First-principles data

MoO2Br2 on O/Mo(110) at an O precoverage of 8.0 atoms/nm², lateral cell area: 1.12 nm²
functional: rev-vdW-DF2
remark: the layer rearranges into a higher form than its reference, and a lower one may exist; it may split as it lands
net Bader charge of the adsorbate: -2.17 e
adsorption-induced work function change: -0.17 eV
wavenumber of the stiffest harmonic adsorbate mode: 521 cm^-1

BaAlGe (space group P-6m2), r2SCAN structure
functional: HSE06 + Boltzmann transport with a constant mean free path
remark: the same calculation in r2SCAN missed its lab check; the lattice has imaginary phonons at 295 K in one or more functionals; so anisotropic that a polycrystal's value can lie far from the mean
ordinary Hall coefficient for B ∥ a and ω_cτ ≪ 1 at 295 K (R_H < 0 for electrons): 2.70 ×10⁻¹⁰ m³/C
low-field ordinary Hall coefficient R_H at 295 K for B ∥ c: -3.16 ×10⁻¹⁰ m³/C
directional mean of the ordinary Hall coefficient for ω_cτ ≪ 1 at 295 K (R_H < 0 for electrons): 0.747 ×10⁻¹⁰ m³/C

polar orthorhombic (Pca21) Hf0.5Zr0.5O2, (111) film at +2% biaxial strain, one quasi-random Hf16Zr16O64 cell, single domain, axis 1 the long one and 3 along the polarization as counted from fluorite
functional: r2SCAN
remark: not checked against measurements
stress-form piezoelectric constant (e33): -1.49 C/m²
stress-form piezoelectric constant (e31): -3.02 C/m²
stress-form piezoelectric constant (e32): -1.97 C/m²
stress-form piezoelectric constant (e15): -0.52 C/m²
stress-form piezoelectric constant (e24): 0.67 C/m²

the gas-phase dissociative ionization e⁻ + Mo(iPrCp)H → Mo(iPrCp) + H⁺ + 2 e⁻
functional: r2SCAN-D4//ωB97X-D3(BJ)
remark: not checked against measurements; a ground state's spin is unsure
thermodynamic energy threshold E_thr at 0 K: 16.64 eV

Si(100)-(2×1), with one NH2 and one H on each dimer, and every NH2 on the same side of the row, aniline adsorbed, 1.18 nm² cell
functional: transition-state theory on optB88-vdW//r2SCAN+rVV10
remark: not checked against measurements
k_B T² d ln k_des/dT for molecular desorption at 250 °C: 0.65 eV
log10 of the molecular desorption rate constant in s⁻¹ at 150 °C: 9.1
log10 of the molecular desorption rate constant in s⁻¹ at 250 °C: 10.6
log10 of the molecular desorption rate constant in s⁻¹ at 350 °C: 11.6
log10 of the molecular desorption rate constant in s⁻¹ at 450 °C: 12.3

undercoordinated Si site (three C neighbors, one dangling bond) to which F has been added near the boundary between SiO2 and 4H-SiC(1-100), distance 0.4 Å from interface 2 into 4H-SiC
functional: HISS
remark: one site in one model; the site was built around H, so may be tight; a lower structure may be missing; not checked against measurements
energy required to remove the bound F as a free atom when the Fermi level lies at the 4H-SiC valence band maximum (VBM): 3.59 eV
energy released on binding a free F atom with the Fermi level in the middle of the 4H-SiC band gap: 5.42 eV
energy gain on capture of a neutral F atom from vacuum (Fermi level at the 4H-SiC conduction-band minimum, positive if exothermic): 6.05 eV

gaseous GaMe2(NEtMe), name: (ethylmethylamido)dimethylgallium
functional: ωB97M-V//ωB97X-D3(BJ)
nitrogen 2p content of the orbital vacated by vertical electron removal: 71 %
hydrogen 1s content of the orbital vacated by vertical electron removal: 14 %
carbon 2p content of the orbital vacated by vertical electron removal: 7 %
gallium 4p content of the orbital vacated by vertical electron removal: 6 %
r_rms (ionized orbital, vertical ionization): 1.5 Å

InGaZnO4 in a low-density amorphous state at 4.75 g/cm³, In atom (bonded to 5 O; 3.55 Å from the defect) at an O vacancy (charge 0; the missing O was bonded to 2 In, 1 Ga and 1 Zn; nearest metals Zn at 1.8 Å, Ga at 1.9 Å, In at 2.6 Å, In at 2.6 Å and Ga at 3.3 Å)
functional: r2SCAN
remark: not checked against measurements; a learned potential made the glass; with the core hole its sign may differ
In 1s binding energy shift in the initial-state approximation, relative to the In mean in the pristine film: -0.47 eV
defect-induced initial-state shift in the In 1s binding energy of the same atom: -0.02 eV

clean tungsten (110) surface, tetrakis(dimethylamido)hafnium adsorbed on a full inhibitor layer of 1,3-diisopropylimidazol-2-ylidene (bound by IiPr → C9H15N2* + ½ H2; 1.3 per nm²), slab cell with a surface area of 1.48 nm²
functional: transition-state theory on r2SCAN+rVV10
remark: not checked against measurements; the reference layer relaxed to a lower form; with estimated vibrations
k_B T² d ln k_des/dT for molecular desorption at 250 °C: 1.00 eV
log10 of the pre-exponential for desorption of the adsorbed molecule without reaction, in s⁻¹, at 250 °C: 19.1
log10 of the molecular desorption rate constant in s⁻¹ at 150 °C: 7.2
log10 of the molecular desorption rate constant in s⁻¹ at 250 °C: 9.5
log10 of the molecular desorption rate constant in s⁻¹ at 350 °C: 11.0

RuO(cymene) adsorbed on Ru(0001), cymene: p-cymene
functional: optB88-vdW//rev-vdW-DF2
remark: the same calculation in rev-vdW-DF2 missed its lab check
formation energy ΔE_f with respect to solid ruthenium and gaseous CH4, H2O and H2: 7.22 eV

aqueous ligand substitution [MoO(O2)2(H2O)2] + H2O2 → [MoO(H2O2)(O2)2(H2O)] + H2O, ligand, in any protonation state: peroxide
functional: ωB97M-V/SMD//B3LYP-D4 with 12 explicit outer waters
remark: not checked against measurements, and ωB97M-V/SMD's mean absolute error on binding constants is 1.8 log units
decimal logarithm of the equilibrium constant K at 25 °C: -2.7
Δ_rG° at 25 °C: 15.4 kJ/mol

methyl-functionalized amorphous SiO2 (model of SiOCH) with 2.8 Si-CH3/nm² and 1.4 OH/nm², reaction O-[C3H9Si]* + Ru(EtCp)2 → O-Ru(EtCp)* + [C3H9Si]EtCp (Ru(EtCp)2 = bis(ethylcyclopentadienyl)ruthenium) at a full inhibitor layer of hexamethyldisilazane (bound by SiMe3(NHSiMe3) + H* → SiC3H9* + SiC3H11N; 0.7 per nm²), 1.45 nm² supercell, gas pressure 10 Pa
functional: transition-state theory on r2SCAN+rVV10
remark: not checked against measurements; from a constrained structure, not a true saddle; one patch of a glass that a learned potential made; the final products' energy is unknown; the slab may have a lower form; with estimated vibrations
log10 of the net turnover frequency in s⁻¹ at 150 °C, neglecting competing reactions: -44.5
log10 of the net turnover frequency in s⁻¹ at 250 °C, neglecting competing reactions: -36.2
log10 of the net turnover frequency in s⁻¹ at 350 °C, neglecting competing reactions: -30.6

gas-phase reaction Al(CH3)I2 → AlI2 + CH3
functional: optB88-vdW//PBE0-D3(BJ)
remark: not checked against measurements
reaction enthalpy at 298 K: 308.5 kJ/mol

gas-phase reaction Al(N(CH3)2)2(CH3) → Al(N(CH3)2)(CH3N)(CH3) + CH3
functional: rev-vdW-DF2//PBE0-D3(BJ)
remark: not checked against measurements
reaction enthalpy at 298 K: 353.5 kJ/mol

Al + Ir system (two neutral atoms in free space), unrestricted formalism, lowest electronic state obtained
functional: scalar-relativistic CCSD(T)
remark: unlike r2SCAN's
number of excess majority-spin electrons at a distance of 0.6 Å: 0.00
number of excess majority-spin electrons at a distance of 1.6 Å: 0.00

gas-phase reaction HCOOH → H2O + CO
functional: ωB97M(2)//PBE0-D3(BJ)
remark: not checked against measurements
reaction enthalpy at 298 K: 27.6 kJ/mol

aqueous acid–base equilibrium [TiF(OH)3(H2O)2] ⇌ [TiF(OH)4]⁻ + H⁺ + H2O
functional: PBE0-D3(BJ)/SMD//B3LYP-D4 with no outer waters and a literature proton hydration energy
remark: the same calculation in ωB97M-V/SMD missed its lab check; the method's mean absolute error on like measurements is 4.1 log units
dissociation constant (pKa, 25 °C): 6.7

polar orthorhombic (Pca21) Hf0.5Zr0.5O2 with Gd on 12.5% of the cation sites and compensating vacancies on 3.12% of the O sites, stress-free, one quasi-random Hf14Zr14Gd4O62 cell
functional: r2SCAN+rVV10
crystallographic density: 8.139 g/cm^3
ω_eff of the polar phonons: 286 cm^-1

adsorbate-free Cu(111), I atom (bonded to Hf, and to Cu of the surface; one of 2 alike) of intact adsorbed HfI4, adsorption density 1.14 nm⁻²
functional: RPBE ΔSCF on r2SCAN+rVV10 geometries
remark: its lab check passed, but had no case like this
I 3d5/2 core-electron binding energy (CEBE) from E_F on a scale anchored to one measured line: 619.72 eV

reaction NH3* → NH2* + H* on Si-terminated ZrSi2(021) (axes c < a < b)
functional: optB88-vdW//rev-vdW-DF2
remark: not checked against measurements
ΔE of reaction with adsorbates at infinite separation: -1.07 eV

gaseous ZrF3, at 10 Pa with 100 Pa N2 as the bath gas
functional: unimolecular rate theory on ωB97M-V//PBE0-D3(BJ)
remark: this method missed its lab check on main-group rates; a ground state's spin is unsure
log10 of the upper limit to the total single-step unimolecular decomposition rate in s⁻¹ at 100 °C: -79.0
log10 of the upper limit to the total single-step unimolecular decomposition rate in s⁻¹ at 200 °C: -59.4
log10 of the upper limit to the total single-step unimolecular decomposition rate in s⁻¹ at 300 °C: -46.7
log10 of the upper limit to the total single-step unimolecular decomposition rate in s⁻¹ at 400 °C: -37.9

pseudomorphic W overlayer on clean MgO(100)
functional: rev-vdW-DF2
remark: the same calculation in r2SCAN+rVV10 missed its lab check on wetting
film growth energy per atom for ML 1 with unstrained bulk metal as the reference (negative sign = wetting): 3.47 eV
energy cost per atom of growing monolayer 2 from strain-free bulk metal: 0.00 eV
energy cost per atom of growing monolayer 3 from strain-free bulk metal: 0.54 eV
Δγ for the first monolayer, bulk-metal reference: 6.32 J/m²
binding energy per atom of the first monolayer relative to free atoms (positive = bound): 5.26 eV

single O2 molecule in an interstitial position in amorphous 3:1 In-Ga oxide, at a void-edge site hosting molecular O2 (S = 1) at q = 0, neither O coordinated to a metal
functional: r2SCAN
remark: a learned potential made the glass; not checked against measurements, and a related check on crystals missed; one site in one model
transition level (0/2-) below E_c: 0.09 eV
acceptor level (0/-) below E_c: 0.15 eV
double acceptor level (-/2-) below E_c: 0.03 eV

antipolar orthorhombic (Pbca) HfO2, clamped to the polar phase's (111) plane at -3% biaxial strain, in its own lowest orientation
functional: r2SCAN+rVV10
mean net Bader charge of Hf: 2.72 e
mean net Bader charge of O: -1.36 e

scandium-doped ZrO2 in the polar Pca2_1 phase, Sc on 6.25% of cation sites with compensating V_O on 1.56% of O sites, uniform switching through the tetragonal structure, (001) film, ε_biax = -1%, one quasirandom Zr30Sc2O63 cell
functional: PBEsol
remark: the same calculation in r2SCAN+rVV10 missed its lab check; real films switch at far lower fields
E_c,int from the path's maximum slope, forward direction: 8.2 MV/cm
intrinsic E_c from the steepest slope of the path (backward): 7.7 MV/cm

Si3N4, recoiling N atom, β-Si3N4 structure, on a threefold axis, bonded to 3 Si, 182-atom cell at 0 K, kicked about 3° off [11-20], 22° from pointing at a bonded neighbour, on a line that passes 0.2 Å from the N atom 4.8 Å ahead, one trajectory after a recoil of 32.6 eV
functional: r2SCAN molecular dynamics
recoil atom displacement after 2.66 fs: 0.54 Å
recoil atom displacement after 3.75 fs: 0.72 Å
recoil atom displacement after 5.65 fs: 0.90 Å
recoil atom displacement after 8.23 fs: 1.06 Å
recoil atom displacement after 11.82 fs: 1.30 Å
recoil atom displacement after 18.07 fs: 1.83 Å

GaN(0001), with NH2 on three in four of the top Ga atoms and NH3 on the rest, band of the wag of NH2 bonded to Ga (mixed with the torsion of NH3 bonded to Ga; the 2nd highest in wavenumber of 3 such; 3 modes per cell), 1.0 nm² cell
functional: rev-vdW-DF2
remark: the slab has an unscreened polarization field
intensity-weighted mean harmonic frequency: 637 cm^-1

amorphous In-Ga-Zn oxide (In:Ga:Zn = 2:1:1), O atom (bonded to 1 In and 2 Ga; 3.75 Å from the defect) at an O vacancy holding two H (charge +2; as one H on metal and a hydroxyl; the missing O was bonded to 3 In; nearest metals In at 1.9 Å, In at 2.1 Å, In at 2.3 Å, In at 3.1 Å and Ga at 3.3 Å)
functional: r2SCAN
remark: such values missed their lab check; a learned potential made the glass
¹⁷O quadrupolar coupling constant C_Q: 5.67 MHz
asymmetry parameter of the nuclear quadrupole interaction: 0.80

oxidative attack of H2O2 on the Ge–Si bond of the Ge(SiH3)2(OH)–SiH3 cluster model of SiGe in water, 3 additional explicit water molecules, 1 M etchant, stepwise oxidation
functional: ωB97M-V/SMD//B3LYP-D4
remark: this method missed its lab check; the change with temperature is unreliable; ωB97M-V's barriers for Ge and SiGe are far above those from measured etch rates
Δ‡G at 80 °C (greatest increase from the reactants or any preceding local minimum): 114.8 kJ/mol
log10 of the Eyring rate constant per bond (s⁻¹) at 80 °C and 1 M etchant: -4.1

bare, unpassivated (001) surface of the C54 polymorph of TiSi2, C atom (bonded to H and 2 C; one of 4 alike) of intact adsorbed benzotriazole, adsorption density 0.64 nm⁻²
functional: PBEsol ΔSCF on r2SCAN+rVV10 geometries
remark: not checked against measurements; the thin slab distorts; the surface is metastable, as it has a lower form
core-level C 1s binding-energy shift (relative to C bonded to H and 2 C in gaseous benzotriazole, 1.38 and 1.41 Å from its heavy neighbours, after adding the adsorbate-free surface's work function): -1.90 eV

3C-SiC, H at an interstitial site, most stable configuration of each charge state
functional: r2SCAN
remark: not checked against measurements
lowest principal value of the force dipole tensor at defect charge q = +1, Fermi level at the top of the valence band (positive when it dilates the crystal): -0.9 eV
intermediate principal double-force moment of the defect (elastic dipole, positive = expansive), charge +1, Fermi level at the top of the valence band: 4.3 eV
maximum principal elastic dipole, charge +1, E_F − E_VBM = 0 (positive for expansion): 5.6 eV

TiN/o-Hf0.5Zr0.5O2/TiN stack in short circuit ((001)-oriented Pca2_1 film, Ti-terminated (111) electrodes), 8 cation planes thick, ordered alloy, rock-salt TiN strained to fit the film, abrupt single-domain model, polarization counted from cubic fluorite, with 1 O removed for each outermost cation at its top interface, polarized away from the top interface, planes counted from the interface that the polarization points away from
functional: r2SCAN+rVV10
remark: not checked against measurements; the film became distorted at an interface
average cation charge from Bader analysis in cation layer 1: 1.59 e
average cation charge from Bader analysis in cation layer 2: 2.67 e
average cation charge from Bader analysis in cation layer 3: 2.67 e
average cation charge from Bader analysis in cation layer 4: 2.67 e
average cation charge from Bader analysis in cation layer 5: 2.67 e
average cation charge from Bader analysis in cation layer 6: 2.64 e